Within r2SCAN meta-GGA, β-TaNO is found to have a minimum distance from O to its nearest neighbors of 2.008 angstrom and a distance from oxygen to the furthest atom in its first coordination sphere of 2.161 angstrom.

K2TaNbO6 (Imm2) (-1% biaxial strain in the (010) plane) was studied in r2SCAN meta-GGA (remark: doubtful: two programs disagree under PBEsol), where its minimum distance from O to its nearest neighbors equals 1.985 angstrom and its distance from oxygen to the furthest atom in its first coordination sphere equals 2.002 angstrom.

Within r2SCAN meta-GGA, Na3LiSr2O4 (Cm) is found to have a minimum distance from O to its nearest neighbors of 1.968 angstrom and a distance from oxygen to the furthest atom in its first coordination sphere of 2.643 angstrom.

Within r2SCAN meta-GGA, wolframite-type MgMoO₄ (P2/c, No. 13) is found to have a minimum distance from O to its nearest neighbors of 1.777 angstrom and a distance from oxygen to the furthest atom in its first coordination sphere of 2.180 angstrom.